First-principles data

RPBE ΔSCF on r2SCAN+rVV10 geometries run on bare NiSi(010), in the setting Pnma, whose b is the shortest axis, surface Si atom (bonded to 4 Ni and Si, and to Si of the adsorbate; 0.1 Å above the adsorbate-free surface's top heavy atom) beside reacted Si2Cl6 (split into Cl4Si2 (on Ni and Si) and 2 × Cl (on Si)), coverage 0.89 per nm² (remark: its lab check passed, but had no case like this; the thin slab distorts; the surface is metastable, as it has a lower form; other products may be lower) finished: Fermi-referenced Si 2p3/2 XPS binding energy calibrated to a single measured peak = 99.10 eV, binding energy offset of the silicon 2p3/2 photoemission peak from the substrate's own peak = -0.58 eV
ωB97M(2)//PBE0-D3(BJ) run on gas-phase reaction SiEt(NMe2)3 → Si(NMe2)3 + Et finished: enthalpy of bond dissociation at 298 K = 375.3 kJ/mol
one-shot HSE06 on r2SCAN+rVV10 orbitals and geometries run on Pbcn ZrO₂ (100) slab in vacuum (8 cation layers), 5.0 x 5.6 x 5.2 Å reference cell for hkl, uncovered surfaces (remark: not checked against measurements; the Pbcn crystal isn't quite a minimum; it may have no barrier to the lower form; only metastable) finished: surface energy σ (mean of both faces) = 1.98 J/m², ΔE vs. bulk monoclinic (P21/c) = 558.5 meV per cation
r2SCAN run on aluminum(III) oxide (Al₂O₃) [R3̄c], (101̄1) surface, corundum structure, 15.7 Å thick slab, O-terminated on both sides, relaxed (1×1) surface cell, cleaved between atomic planes 0.44 Å apart, Al atom 1.14 Å below the topmost atom finished: outward displacement from the ideal bulk position = 0.15 Å, in-plane displacement from the bulk position = 0.44 Å, Bader effective charge Q = 2.48 e, minimum Al-O distance = 1.728 Å